Relaxed structures from a DFT study of these cases:
- the reaction Zr(CF3COO)2* + CF3COOH(g) → Zr(CF3COO)3* + H* (on O) at a top Zr atom (originally bonded to 6 O) on bare monoclinic ZrO2(-111)
- a top Zr atom (originally bonded to 6 O) carrying 2 CF3COO (the surface has 2 H on its O atoms) on bare monoclinic ZrO2(-111)
- a top Zr atom (originally bonded to 6 O) carrying 3 CF3COO (the surface has 3 H on its O atoms) on bare monoclinic ZrO2(-111)

They can include metastable forms and reference structures, such as a clean host or a free molecule. Learned potentials proposed many of the starting structures, and made any amorphous part.

A slab (C6F9H3O78Zr36), relaxed in r2SCAN+rVV10 with the first 36 atoms held:
132
Lattice="11.9703 0 0 -4.9808 11.1149 0 0 0 27.5" pbc="T T F"
O 8.003 3.232 6
O 2.352 6.937 6
O -3.298 10.642 6
O 10.682 0.442 6.446
O 5.031 4.147 6.446
O -0.619 7.852 6.446
O 4.436 0.532 6.537
O -1.214 4.237 6.537
O 5.106 7.942 6.537
O 8.232 0.659 6.926
Zr 9.528 2.347 6.899
O 2.582 4.364 6.926
Zr 3.877 6.052 6.899
O -3.069 8.069 6.926
Zr -1.773 9.757 6.899
O 1.8 2.027 7.142
O 8.12 5.732 7.142
O 2.47 9.437 7.142
Zr 3.832 2.599 7.155
Zr -1.819 6.304 7.155
Zr 4.501 10.009 7.155
Zr 6.307 0.128 7.431
Zr 0.589 0.353 7.428
Zr 0.657 3.833 7.431
Zr 6.909 4.058 7.428
Zr 6.976 7.538 7.431
Zr 1.258 7.763 7.428
O 5.876 2.143 7.948
O 0.226 5.848 7.948
O 6.546 9.553 7.948
O -0.562 2.257 8.149
O 5.758 5.962 8.149
O 0.108 9.667 8.149
O 8.593 3.098 8.498
O 2.943 6.803 8.498
O -2.708 10.508 8.498
O 3.762 2.966 9.124
O -1.887 6.629 9.145
O 4.443 10.369 9.145
O 6.696 0.186 9.517
O 1.036 3.916 9.528
O 7.367 7.624 9.512
O 0.246 0.312 9.74
O 6.565 4.018 9.734
O 0.924 7.72 9.734
Zr 6.209 9.483 10.048
Zr 5.526 2.086 10.091
Zr -0.113 5.775 10.084
O 4.261 0.452 10.222
O 4.913 7.895 10.193
Zr -0.277 2.318 10.334
O -1.394 4.169 10.294
Zr 6.05 6.01 10.275
Zr 0.393 9.705 10.286
Zr 8.6 3.556 10.504
Zr 2.96 7.295 10.49
O -1.578 9.143 10.539
Zr -2.683 10.99 10.462
O 9.746 1.714 10.569
O 4.111 5.458 10.605
Zr 8.447 0.149 10.771
Zr 2.85 3.847 10.778
Zr -2.821 7.545 10.774
O 1.794 1.881 11.063
O 8.102 5.574 11.084
O 2.454 9.302 11.095
O 7.316 1.961 11.278
O 1.669 5.689 11.313
O -4.003 9.398 11.305
O 4.502 2.917 11.622
O -1.067 6.737 11.656
O 5.252 10.361 11.686
O 6.117 6.626 12.295
O -0.237 2.673 12.418
O 0.381 10.062 12.359
O 3.221 7.388 12.636
O -2.377 11.053 12.592
O 8.918 3.586 12.652
O 8.102 0.046 12.891
O 2.477 3.726 12.903
O -3.195 7.476 12.876
Zr 1.539 1.749 13.176
Zr 7.749 5.452 13.216
O 6.47 3.883 13.284
Zr 2.155 9.176 13.265
Zr -3.626 9.456 13.393
Zr 7.658 2.038 13.495
Zr 1.975 5.728 13.451
O -0.006 5.148 13.591
O 0.297 0.181 13.73
O 5.693 1.463 13.658
Zr -1.149 7.016 13.738
Zr 5.225 10.731 13.659
Zr 4.525 3.336 13.825
Zr 5.03 7.294 13.817
O 0.922 7.561 13.756
Zr -0.603 11.005 13.849
Zr -1.358 3.616 13.944
O 6.459 8.912 13.971
O 9.8 1.592 14.142
O -2.429 5.452 14.147
O 3.975 5.498 14.119
O -1.754 9.147 14.268
O 3.963 9.148 14.327
O 3.257 1.649 14.352
O 6.559 6.213 14.882
O 1.045 10.117 14.905
O 0.665 2.776 14.977
O 8.152 3.368 15.348
H 6.247 5.459 15.415
O 1.827 4.632 15.512
H 1.545 10.718 15.479
O 7.484 1.304 15.706
O 5.178 3.495 15.724
C 1.277 3.563 15.78
O -0.88 6.58 15.908
C 7.748 2.455 16.12
O -1.154 4.342 16.109
H 4.669 3.35 16.525
C -1.108 5.522 16.534
C 1.392 3.076 17.245
F 2.616 2.527 17.409
F 0.484 2.157 17.543
C 7.638 2.748 17.625
F 7.592 4.056 17.865
C -1.39 5.729 18.044
F 6.549 2.175 18.146
F 1.282 4.096 18.093
F 8.714 2.237 18.243
F -2.539 6.411 18.176
F -0.415 6.446 18.612
F -1.508 4.578 18.7
